Q: What does r2SCAN+rVV10 give for the band of the O-H stretch of hydrogen-bonded OH bonded to Si (the higher in wavenumber of 2 such; one mode per cell) at the reacting site before the step O-H* + SiMe3(OEt) → O-SiMe2(OEt)* + CH4 on SiO2 (amorphous, surface OH: 4.1 nm⁻²) (1.5 nm² cell) (remark: one small patch, and a learned potential made the glass)?
A: The mean bond length ⟨r⟩ of the stretching bonds is 0.972 Å, the Cartesian force constant of the bonded pair projected onto the bond axis is 44.4 eV/Å² and the H-bond length d(H···O) is 1.90 Å.

Q: What does transition-state theory with Eckart tunneling on r2SCAN-D4//ωB97X-D3(BJ) give for the gas-phase ligand-exchange reaction SiCl3CH2CH3 + Zn(C2H5)2 → SiCl2(CH2CH3)2 + Zn(C2H5)Cl (remark: not checked against measurements)?
A: The log10 rate constant (cm3 molecule-1 s-1, 100 °C, high-P limit) is -29.2, the log10 rate constant (cm3 molecule-1 s-1, 200 °C, high-P limit) is -26.5, the log10 rate constant (cm3 molecule-1 s-1, 300 °C, high-P limit) is -24.8 and the log10 rate constant (cm3 molecule-1 s-1, 400 °C, high-P limit) is -23.5.

Q: What does rev-vdW-DF2 give for an ordered monolayer of the thiol C4H10S (R-SH → RS* + ½ H2, R = butyl) on bare Cu(110) (3.72 molecules per nm², 1 per cell) (remark: this kind of calculation missed its lab check; without the metal adatoms that real thiolates bind; such tilts were far too large)?
A: The θ_tilt of the chains (vs surface normal) is 55 deg.

Q: What does RPBE//rev-vdW-DF2 give for the reaction Ru(CH2CHCHCH2)(PhEt)* → Ru(CH2CHCHCH2)* + PhEt* on Ru(0001) (PhEt: ethylbenzene) (remark: this method puts whole depositions too far uphill; a bond is so stretched that an adsorbate may be little more than its pieces)?
A: The reaction energy for separately adsorbed reactants and products is -0.75 eV.

Q: What does rev-vdW-DF2 on r2SCAN+rVV10 geometries give for the reaction Si-H + H2S → Si-SH + H2 of one molecule with one Si-H bond in a-Si:H with C_H = 10 at.% (simulation cell: H12Si108) (mean over 3 typical bonds) (remark: the same calculation in r2SCAN+rVV10 missed its lab check on reaction energies; a learned potential made the glass; some cells of the glass have a lower form)?
A: The E(reacted glass) + E(gas-phase by-product) − E(pristine glass) − E(gas-phase reactant) is -0.20 eV.

Task: estimate the ωB97M-V/SMD//B3LYP-D4 result for the transition state in the aqueous oxidation of the Si-H bond of Si(SiH3)3-H (a cluster model of silicon) by HOCl (3 further explicit waters, etchant at 1 mol/L, one-step oxidation; at this point: Si-O forms, H-O forms, Si-H breaks, O-Cl breaks and H transfer).
Answer: Wiberg bond order between the central Si and the leaving H 0.63, IAO charge on the central Si atom 0.34 e, IAO-derived partial atomic charge on the H being displaced -0.08 e and Si-O Wiberg bond order (forming bond) 0.43

Q: What does LAK on r2SCAN geometries give for a Zn atom (neighbours O at 1.97, 1.98 and 2.01 Å; H at 1.64 Å; nearest metal Zn at 2.93 Å; 1.64 Å from the defect) at an O vacancy holding one H (charge -1; as H on metal; the missing O was bonded to 2 In and 2 Zn; nearest metals Zn at 1.8 Å, Zn at 2.0 Å, In at 2.3 Å, In at 2.7 Å and Zn at 3.4 Å) in indium zinc oxide (amorphous, 1 In per 5 Zn) (remark: such values missed their lab check; a learned potential made the glass; it may ionize in a larger cell; metals trap two of the electrons, and in HSE06 such forms are almost never as stable as charge +1)?
A: The ⁶⁷Zn quadrupole coupling C_Q (eQV_zz/h) is -9.1 MHz and the EFG tensor asymmetry is 0.35.

Task: estimate the ωB97M-V/SMD//B3LYP-D4 result for the aqueous scission of the Si-C bond in Si(OH)F2-CH2SiH3, modelling SiC or SiCO, by a pair of HF molecules (3 further explicit waters, etchant at 1 mol/L, its parts already together, associative path) (remark: this method missed its lab check; the change with temperature is unreliable; B3LYP-D4 and ωB97M-V disagree, so the saddle may be misplaced).
Answer: effective activation Gibbs energy at 80 °C (maximum rise above the lowest preceding minimum, reactants included) 143.1 kJ/mol and log10(k_Eyring/s⁻¹) per bond at 80 °C with 1 mol/L pre-associated etchant -8.3